Calculated properties

Crystal	System	Method	Remark	Final-state (FS) bond length of the new H–C bond [Å]	Final-state (FS) bond length of the new Ru–N bond [Å]
amorphous Si3N4 with 4.3 NH2 and 4.3 NH per nm²	reaction N-H* + Ru(tmm)(CO)3 → N-Ru(CO)3(tmm·H)* (Ru(tmm)(CO)3 = tricarbonyl(trimethylenemethane)ruthenium), 1.16 nm² cell	r2SCAN+rVV10	its edge-sharing tetrahedra may be unusually reactive; one patch of a glass that a learned potential made; the reference surface relaxed to a lower form; the slab has a lower form	1.09	2.12